Simulation summary

YZnPO (space group R-3m, no. 166); r2SCAN meta-GGA; rigidity modulus: 62 GPa; Young's modulus E: 156 GPa
Hf4Ti3In2PbB6N2 (space group P3m1, no. 156); r2SCAN meta-GGA; ρ: 9.65 g/cc; energy relative to competing phases: 49 meV atom⁻¹; cohesive energy of the solid: 6.23 eV per atom; density of states at the Fermi level: 0.29 per eV per atom
A15 Nb3Pt(310) slab (space group Pm-3n, no. 223); r2SCAN meta-GGA; surface formation energy: 2.63 J/m²
ZrZn3Al2 (space group P4/mmm); DFT-LDA; magnetic moment: 0.00 μ_B/atom
ZnBe2O3 (space group Cmc21, no. 36); r2SCAN meta-GGA; enthalpy of formation: -2.51 eV per atom
RbLaO(CO3) (space group P-6m2, no. 187), (11-20) facet; DFT (PBEsol); surface formation energy: 0.46 J/m²
Zn2AuScO4 (space group P-3m1, no. 164); r2SCAN meta-GGA; enthalpy of formation: -2.03 eV per atom
Ga2GeTe(101) slab (space group I-42d, no. 122); r2SCAN+rVV10 (remark: may be polar); surface formation energy: 0.84 J/m²